{"compound": "hafnium oxysulfide", "space_group": "No. 198", "system": "biaxially strained by +1.5% in the (001) plane", "method": "PBEsol", "V/N [Å3/atom]": 15.1}
{"compound": "Cr4GaInC2", "space_group": "No. 187", "method": "PBEsol", "V/N [Å3/atom]": 11.5}
{"compound": "Hf2ZrSiO8", "space_group": "No. 160", "method": "r2SCAN", "V/N [Å3/atom]": 10.1}
{"compound": "Ti2NbVSi4", "space_group": "Pmmm", "system": "-3% biaxial strain in the (001) plane", "method": "PBE", "V/N [Å3/atom]": 14.2}